Task: estimate the PET-MAD-S 1.6 (machine-learned potential) result for Pd1 Pt1 Si2 (Pmn21, No. 31) (uniaxially strained by +3% along [010]).
Answer: strain-induced change in total energy 5.809 meV/atom and σ (uniaxial, tension positive) 4.115 GPa

Task: estimate the DFT-PBEsol result for Ge1 In2 O7 Si1 (Cm, No. 8) (+2.25% shear deformation between [001] and [010]).
Answer: strain-induced change in total energy 1.391 meV/atom and shearing stress 1.613 GPa